Compound, Symmetry, System, Functional, Remark, Result, lab value
Al2NP, No. 166, -, PBE, -, D(E) averaged from about 0.2 eV below to about 0.2 eV above E_F 0.200 states/eV per atom; ⟨v_F⟩ 8.054 10⁵ m/s, -
titanium dioxide-B, -, "(100)-oriented surface, 11.7 Å slab", HSE03, -, electron affinity 4.29 eV, TiO2 (phase not stated): electron affinity 4.1 eV
LaIn2ScO6, R3, -, WC, doubtful: it includes the strain energy of another functional's geometry, mixing enthalpy with respect to R3 In3ScO6 and R3 La3ScO6 -3.526 meV per atom, -
ordered Sn0.375Ge0.625, No. 6, "Sb substitutional on Sn (site 6 of 6), with 8.33% antimony", r2SCAN, -, unit-cell parameter a 6.034 Å; b 4.272 Å; c-axis lattice parameter 17.09 Å; ⟨d⟩ from the doped site to its 4 NNs 2.733 Å; volumetric strain based on volume per atom 0.929 %, -
lithium zirconium nitride, No. 164, "(10-11)-oriented surface, 10.0 Å slab", PBEsol, -, average distance from each atom to its closest neighbor 1.984 Å; film thickness t from the outermost nuclear positions 11.59 Å; minimum distance between any two atoms 1.837 Å, -
In2Ga5P7, No. 44, "Cd substitutional on In, substitution level 1/4", PBEsol, -, energy of substitution 0.87 eV, -
ordered Sc0.75In0.25N, No. 47, "Ga substitutional on In, substitution level 1/4", PBEsol, -, computed maximum bandgap in the neighbourhood of the Fermi energy 0.586 eV; computed energy separation between the highest filled and lowest empty states 0.586 eV, -
PbSnI6, No. 146, -, r2SCAN+D3(BJ), -, unit-cell parameter a 7.630 Å; c-axis lattice parameter 20.14 Å; calculated density 5.335 g/cm^3; average distance from each atom to its closest neighbor 2.930 Å; average interlayer distance d 6.713 Å, -
InBP2, R3m, -, revPBE, doubtful: so small a gap may close between the k-points, computed bandgap energy 0.08 eV, -
SiGeO4, Cmmm, -, PBE, -, unit-cell parameter a 6.126 Å; b 6.202 Å; c-axis lattice parameter 2.801 Å; calculated density 5.141 g/cm^3; average distance from each atom to its closest neighbor 1.823 Å; minimum distance between any two atoms 1.809 Å, -
ordered GeSe0.5Te0.5, No. 156, "Bi substitutional on Ge (site 6 of 6), substitution level 1/18", r2SCAN, -, unit-cell parameter a 4.061 Å; c-axis lattice parameter 21.87 Å; ⟨d⟩ from the doped site to its 6 NNs 3.088 Å; volumetric strain based on volume per atom 1.280 %, -
ordered W0.5Mo0.5S0.5Te1.5, No. 156, "neutral Mo-site vacancy, pure-element reservoirs, 24-atom supercell", rev-vdW-DF2, -, formation energy 2.84 eV, -
ordered Cd0.8Zn0.2Te, No. 1, -, PBEsol, -, unit-cell parameter a 4.523 Å; b 7.841 Å; c-axis lattice parameter 10.15 Å; calculated density 5.828 g/cm^3; average distance from each atom to its closest neighbor 2.738 Å; average distance between Cd and its 4 nearest neighbours 2.806 Å, -
Pt2Pd3, C2/m, "(100) surface, 12.1 Å film", PBE, -, average distance from each atom to its closest neighbor 2.729 Å; film thickness t from the outermost nuclear positions 10.98 Å; minimum distance between any two atoms 2.691 Å, -
MnFe2Co, P4mm, -, MEAM (force field), without LO-TO splitting, highest Γ-point phonon frequency 278 1/cm, -
InTaS2Se2, No. 14, "(001)-oriented surface, 12.7 Å slab", r2SCAN, -, computed bandgap energy 0.38 eV, -